{"formula": "amorphous Ga2O3", "case": "O atom (bonded to 3 Ga; 3.63 Å from the defect) at an O vacancy with one H 2.3 Å away (charge -1; as H on metal; the missing O was bonded to 3 Ga; the metals nearest to the vacant site are Ga at 1.0 Å, Ga at 1.7 Å, Ga at 3.0 Å, Ga at 3.5 Å and Ga at 3.6 Å)", "xc": "r²SCAN", "remark": "not checked against measurements; a learned potential made the glass; metals trap two of the electrons; includes a lasting rearrangement of the glass; without the cell's charged background, about 0.2 eV higher per unit of positive charge; with the core hole its sign may differ", "initial-state O 1s binding-energy shift (relative to its element's mean in the defect-free film) [eV]": 0.39, "initial-state O 1s binding-energy shift (relative to the same atom without the defect) [eV]": 0.02}
{"formula": "amorphous In-Ga-Zn oxide (In:Ga:Zn = 2:1:2)", "case": "O atom (bonded to 1 In and 2 Ga; 2.99 Å from the defect) at an O vacancy (charge 0; the missing O was bonded to 2 In and 1 Zn; nearest metals In at 1.7 Å, In at 1.9 Å, Zn at 2.0 Å, Zn at 2.9 Å and Ga at 3.6 Å)", "xc": "r²SCAN", "remark": "not checked against measurements; a learned potential made the glass; with the core hole its sign may differ", "initial-state O 1s binding-energy shift (relative to its element's mean in the defect-free film) [eV]": 0.37, "initial-state O 1s binding-energy shift (relative to the same atom without the defect) [eV]": 0.09}
{"formula": "amorphous InGaO_x (In/Ga = 2/1)", "case": "O atom (bonded to 3 In and 1 Ga; 3.43 Å from the defect) at an O vacancy holding one H (charge -1; as H on metal; the missing O was bonded to 2 In and 2 Ga; nearest metals In at 1.6 Å, In at 2.0 Å, Ga at 2.2 Å, Ga at 3.0 Å and Ga at 3.3 Å)", "xc": "r²SCAN", "remark": "not checked against measurements; a learned potential made the glass; it may ionize in a larger cell; metals trap two of the electrons, and in HSE06 such forms are almost never as stable as charge +1; includes a lasting rearrangement of the glass; without the cell's charged background, about 0.2 eV higher per unit of positive charge; with the core hole its sign may differ", "initial-state O 1s binding-energy shift (relative to its element's mean in the defect-free film) [eV]": 0.07, "initial-state O 1s binding-energy shift (relative to the same atom without the defect) [eV]": 0.13}
{"formula": "amorphous In-Ga-Zn oxide (In:Ga:Zn = 1:2:1)", "case": "O atom (bonded to 1 In and 2 Ga; 2.77 Å from the defect) at interstitial H (charge +1; as a hydroxyl; nearest metals Ga at 2.4 Å, Ga at 2.4 Å, Zn at 2.6 Å, Zn at 2.7 Å and In at 2.8 Å)", "xc": "r²SCAN", "remark": "not checked against measurements; a learned potential made the glass; without the cell's charged background, about 0.2 eV higher per unit of positive charge; with the core hole its sign may differ", "initial-state O 1s binding-energy shift (relative to its element's mean in the defect-free film) [eV]": -0.14, "initial-state O 1s binding-energy shift (relative to the same atom without the defect) [eV]": 0.09}
{"formula": "amorphous GaZnO_x (Ga/Zn = 2/1)", "case": "O atom (bonded to 3 Ga; 3.09 Å from the defect) at an O vacancy holding one H (charge -1; as H on metal; the missing O was bonded to 3 Ga; nearest metals Ga at 1.5 Å, Ga at 2.0 Å, Zn at 2.7 Å, Ga at 2.8 Å and Zn at 3.4 Å)", "xc": "r²SCAN", "remark": "not checked against measurements; a learned potential made the glass; metals trap two of the electrons; without the cell's charged background, about 0.2 eV higher per unit of positive charge; with the core hole its sign may differ", "initial-state O 1s binding-energy shift (relative to its element's mean in the defect-free film) [eV]": -0.25, "initial-state O 1s binding-energy shift (relative to the same atom without the defect) [eV]": -0.26}
{"formula": "amorphous GaZnO_x (Ga/Zn = 1/2)", "case": "O atom (bonded to 1 Ga and 3 Zn; 2.98 Å from the defect) at an O vacancy holding one H (charge -1; as H on metal; the missing O was bonded to 1 Ga and 3 Zn; nearest metals Zn at 1.7 Å, Ga at 1.9 Å, Zn at 1.9 Å, Zn at 2.0 Å and Zn at 3.5 Å)", "xc": "r²SCAN", "remark": "not checked against measurements; a learned potential made the glass; it may ionize in a larger cell; metals trap two of the electrons, and in HSE06 such forms are almost never as stable as charge +1; without the cell's charged background, about 0.2 eV higher per unit of positive charge; with the core hole its sign may differ", "initial-state O 1s binding-energy shift (relative to its element's mean in the defect-free film) [eV]": -0.52, "initial-state O 1s binding-energy shift (relative to the same atom without the defect) [eV]": -0.15}
{"formula": "amorphous InZnO_x (In/Zn = 1/1)", "case": "O atom (bonded to 3 In and 1 Zn; 3.33 Å from the defect) at interstitial H (charge -1; as a hydroxyl; nearest metals In at 2.5 Å, In at 2.7 Å, In at 2.8 Å, In at 2.8 Å and In at 3.1 Å)", "xc": "r²SCAN", "remark": "not checked against measurements; a learned potential made the glass; it may ionize in a larger cell; metals trap two of the electrons, and in HSE06 such forms are almost never as stable as charge +1; without the cell's charged background, about 0.2 eV higher per unit of positive charge; with the core hole its sign may differ", "initial-state O 1s binding-energy shift (relative to its element's mean in the defect-free film) [eV]": 0.20, "initial-state O 1s binding-energy shift (relative to the same atom without the defect) [eV]": 0.05}
{"formula": "amorphous InZnO_x (In/Zn = 1/5)", "case": "O atom (bonded to 2 In and 2 Zn; 3.99 Å from the defect) at interstitial H (charge -1; as H on metal; nearest metals In at 1.8 Å, Zn at 1.8 Å, Zn at 2.8 Å, Zn at 2.9 Å and Zn at 3.0 Å)", "xc": "r²SCAN", "remark": "not checked against measurements; a learned potential made the glass; usually not the lowest form at this charge; without the cell's charged background, about 0.2 eV higher per unit of positive charge; with the core hole its sign may differ", "initial-state O 1s binding-energy shift (relative to its element's mean in the defect-free film) [eV]": -0.15, "initial-state O 1s binding-energy shift (relative to the same atom without the defect) [eV]": -0.11}
{"formula": "amorphous InGaO_x (In/Ga = 1/2)", "case": "O atom (bonded to 1 In and 2 Ga; 2.80 Å from the defect) at an O vacancy (charge 0; the missing O was bonded to 3 Ga; nearest metals Ga at 1.6 Å, Ga at 2.0 Å, Ga at 2.1 Å, In at 3.3 Å and Ga at 3.4 Å)", "xc": "r²SCAN", "remark": "not checked against measurements; a learned potential made the glass; includes a lasting rearrangement of the glass; with the core hole its sign may differ", "initial-state O 1s binding-energy shift (relative to its element's mean in the defect-free film) [eV]": 0.42, "initial-state O 1s binding-energy shift (relative to the same atom without the defect) [eV]": -0.06}
{"formula": "amorphous Ga-Zn oxide (Ga:Zn = 5:1)", "case": "O atom (neighbours Ga at 1.81 Å (which has 4 O), Ga at 1.91 Å (3 O), Zn at 1.94 Å (4 O); 3.16 Å from the defect) at an O vacancy (charge 0; the missing O was bonded to 3 Ga; nearest metals Ga at 1.6 Å, Ga at 1.6 Å, Ga at 2.9 Å, Zn at 3.7 Å and Ga at 3.7 Å)", "xc": "r²SCAN", "remark": "not checked against measurements; a learned potential made the glass; with the core hole its sign may differ", "initial-state O 1s binding-energy shift (relative to its element's mean in the defect-free film) [eV]": -0.62, "initial-state O 1s binding-energy shift (relative to the same atom without the defect) [eV]": -0.56}
{"formula": "amorphous In2O3", "case": "O atom (bonded to 4 In; 3.28 Å from the defect) at an O vacancy (charge 0; the missing O was bonded to 4 In; nearest metals In at 1.8 Å, In at 1.9 Å, In at 2.2 Å, In at 2.9 Å and In at 3.5 Å)", "xc": "r²SCAN", "remark": "not checked against measurements; a learned potential made the glass; it may ionize in a larger cell; with the core hole its sign may differ", "initial-state O 1s binding-energy shift (relative to its element's mean in the defect-free film) [eV]": 0.27, "initial-state O 1s binding-energy shift (relative to the same atom without the defect) [eV]": 0.04}
{"formula": "amorphous InGaO_x (In/Ga = 1/1)", "case": "O atom (bonded to 1 In and 2 Ga; 3.40 Å from the defect) at an O vacancy holding two H (charge 0; as two H on metals; the missing O was bonded to 3 In and 1 Ga; nearest metals In at 1.9 Å, In at 2.1 Å, Ga at 2.4 Å, In at 2.5 Å and In at 3.9 Å)", "xc": "r²SCAN", "remark": "not checked against measurements; a learned potential made the glass; with the core hole its sign may differ", "initial-state O 1s binding-energy shift (relative to its element's mean in the defect-free film) [eV]": 0.37, "initial-state O 1s binding-energy shift (relative to the same atom without the defect) [eV]": 0.08}